First-principles data

r²SCAN predicts that a (110) slab of β-indium(III) sulfide (terminated by half a plane of In3S6, with In beneath) has an outward displacement of the outermost In atoms relative to the slab centre of -0.31 Å.
r²SCAN gives a (001) slab of NaLa2OsO6 (P2_1/c) (terminated by half a plane of La, with O beneath) an outward displacement of the outermost La atoms relative to the slab centre of -0.38 Å.
r2SCAN+rVV10 gives the (0001) surface of Sn4As3 (R-3m) (ending in Sn over As) an outward displacement of the outermost Sn atoms relative to the slab centre of 0.08 Å.
r²SCAN predicts that a (001) slab of BaRhN (P4_2/mmc) (terminated by half a plane of Ba, with RhN beneath) has an outward displacement of the outermost Ba atoms relative to the slab centre of -0.35 Å.